According to r²SCAN's bands fitted to HSE06's (with spin-orbit coupling), orthorhombic ZnSnN2 (space group Pna21, no. 33) has a band gap of the bands used, in HSE06 with spin-orbit coupling of 1.37 eV.

At the r²SCAN level, Nb2Fe3Al (space group P63/mmc, no. 194) shows a largest atomic moment of 2.28 μB, a magnetisation of 0.00 T, a size of the spin polarisation at Fermi level of 0.00 % and a lead of parallel spins over the best other order of -31 meV per magnetic atom.

According to r²SCAN, Zr2NiAl3 (space group R-3m, no. 166) has a shear modulus of 95 GPa and a Young's modulus of 230 GPa.

According to G0W0@r²SCAN, Sc2GeTe (space group R-3m, no. 166) has a lifetime of electrons at 2 eV by G0W0 of 11.2 fs, an inelastic mean free path of electrons at 2 eV by G0W0 of 2.7 nm, an inelastic mean free path of electrons at 5 eV by G0W0 of 0.8 nm, a lifetime of holes at 2 eV by G0W0 of 6.5 fs and an inelastic mean free path of holes at 2 eV by G0W0 of 2.2 nm.

According to DD-r²SCANH with spin-orbit coupling, CaPbZr2O6 (space group Pmc21, no. 26) has an excess of the least direct gap over the band gap by DD-r2SCANH of 0.00 eV.

At the r²SCAN+rVV10 level, cubic spinel AgIn5S8 (space group F-43m, no. 216) shows an energy of formation of -0.73 eV/atom.

According to HSE06, Bi6WO12 (space group R-3, no. 148) has a volume of 15.7 Å³/atom.

According to r²SCAN, the Mg3Ag (0001) surface (space group P63/mmc, no. 194) has a surface energy of 0.81 J/m2.

According to r²SCAN, ScAsO3 (space group Pnma) has an energy of formation of -2.48 eV/atom.

According to r²SCAN+rVV10, MgCdSn2P4 (space group I-4) has a shear modulus of 30 GPa and a Young's modulus of 78 GPa.

According to r²SCANh, of the electrons alone, at long wavelengths, La2Be2O5 (space group C2/c, no. 15) has a birefringence of 0.075 and a refractive index of 2.013.

According to r²SCAN, inverse Heusler Co2FeAl (space group F-43m, no. 216) has a density of 7.19 g/cm³, an energy above competing phases of 222 meV/atom, a cohesive energy of 4.60 eV/atom and a states at Fermi level of 0.68 per eV per atom.

At the r²SCAN, from the elastic constants level, AcBi (space group Fm-3m) shows a longitudinal sound speed of a polycrystal of 3.13 km/s, a shear sound speed of a polycrystal of 1.82 km/s and a Debye temperature from the elastic constants of 171 K.

According to perturbation theory (r²SCAN), Tl2CdSnTe4 (space group I-42m) has an electronic permittivity, as AMSET was given it of 11.7.

At the r²SCAN level, Be2SnSiP4 (space group I-4, no. 82) shows a density of 3.28 g/cm³, an energy above competing phases of 18 meV/atom and a cohesive energy of 3.99 eV/atom.

At the r²SCAN level, the Ni3Si (2 2 1) surface (space group Pm-3n, no. 223) (spin polarization neglected) shows a work function of 4.76 eV.